- La2RhGa [P2_1/m], (010)-oriented surface, film thickness 3.9 Å: r2SCAN specific surface energy 0.91 J/m^2
- Ca2PdCuAl4 [Amm2], (010)-oriented surface, film thickness 10.4 Å: r2SCAN specific surface energy 1.32 J/m^2
- SrCa2Zn3 [P4/mmm], (110)-oriented surface, film thickness 7.8 Å: BLYP specific surface energy 0.65 J/m^2
- Ga3BNAs3 [Cm], (010)-oriented surface, film thickness 7.3 Å: r2SCAN specific surface energy 0.31 J/m^2